We ran DFT (PBE) on Hf3Nb5C2N6 in Amm2 (+1% biaxial strain in the (001) plane) and found that its volume is 11.5 Å³ per atom.

When PdGeO2 in R-3m (-1.2% biaxial strain in the (0001) plane) is calculated with MACE-MPA-0 (machine-learned potential), the volume is 12.3 Å³ per atom.

We ran DFT (PBE) on the Au-Ag-In compound AuAg2In3 in Fmm2 and found that its volume is 22.0 Å³ per atom.

We ran DFT (PBE) on ordered Ta1.5Nb0.5O5 in Pm (+1.5% uniaxial strain along [001]) and found that its volume is 14.2 Å³ per atom.